DFT results

- tetragonal NbWCo₈ (space group P4/m, #83): MACE-MPA-0 (machine-learned potential) lowest zone-center optical phonon frequency (negative if imaginary) 111.1 cm-1
- tetragonal Mn₄Pt₅ (space group I4/mmm, #139): PET-OMat-S (machine-learned potential) (remark: not the ground state) lowest zone-center optical phonon frequency (negative if imaginary) 48.99 cm-1
- La3Mg4Y (space group P4/mmm): SevenNet-l3i5 (machine-learned potential) lowest zone-center optical phonon frequency (negative if imaginary) 40.86 cm-1
- monoclinic Ag₄Ba₂SrCaBi₄ (space group C2/m, #12): SevenNet-0 (machine-learned potential) lowest zone-center optical phonon frequency (negative if imaginary) 28.97 cm-1